DFT results

Compound; Symmetry; System; Method; Remark; Result
α-quartz SiO2; P3221; C_Si–O_i complex, charge 0, C1 symmetry, local vibrational mode: the highest of 5, in a phonon gap; DFT-r2SCAN; its lab check passed, but had no case like this; "harmonic wavenumber 1035 cm-1; harmonic wavenumber (¹³C in place of ¹²C at the defect's C) 1015 cm-1; harmonic wavenumber (¹⁸O in place of ¹⁶O at the defect's O) 1032 cm-1"
Si(001)-2×1 surface without adsorbates; -; band of the antisymmetric Si-H stretch of SiH2 bonded to Si (one mode per cell) at the reacting site after the step Si2H6(g) → Si2H5* + H* (at the two atoms of one dimer (bare Si and bare Si)), 2.4 nm² cell; r2SCAN+rVV10; the product may have lower forms; "harmonic wavenumber 2217 cm-1; anharmonic wavenumber (Morse estimate) 2139 cm-1; harmonic wavenumber with D in place of H 1602 cm-1"